Simulation summary

| Formula | Symmetry | Functional | Small-sphere absorption in water over the 400–700 nm range [μm²/μm³] | Small-sphere absorption in water over the 700–1350 nm range [μm²/μm³] |
|---|---|---|---|---|
| NbCuP2 | Pnma | DFT (r2SCAN) | 12 | 4.7 |
| YRuPtSi<sub>2</sub> | I-4m2, #119 | DFT (r2SCAN) | 19 | 5.2 |
| TiTa<sub>2</sub>W<sub>8</sub> | C2/m, #12 | DFT (r2SCAN) | 12 | 4.3 |
| Mg<sub>2</sub>Ni<sub>2</sub>Ge | Immm, #71 | DFT (r2SCAN) | 20 | 6.2 |
| CaNiAl<sub>9</sub> | P6<sub>3</sub>/mmc, #194 | DFT (r2SCAN) | 7.6 | 2.9 |
| NbPd<sub>14</sub>In | P4/mmm, #123 | DFT (r2SCAN) | 13 | 3.2 |
| RhAg<sub>2</sub>Zn<sub>3</sub> | Cmmm, #65 | DFT (r2SCAN) | 24 | 4.1 |
| Y<sub>2</sub>PdAu | P4/mmm, #123 | DFT (r2SCAN) | 35 | 6.0 |
| BaPd<sub>3</sub>Sn | Imma, #74 | DFT (r2SCAN) | 20 | 7.1 |
| CaMgGa | P-62m | DFT (r2SCAN) | 18 | 4.9 |
| NiIr<sub>2</sub>Ge<sub>4</sub> | C2/m, #12 | DFT (r2SCAN) | 13 | 5.1 |
| Ba2AgIn | P4/mmm | DFT (r2SCAN) | 31 | 8.0 |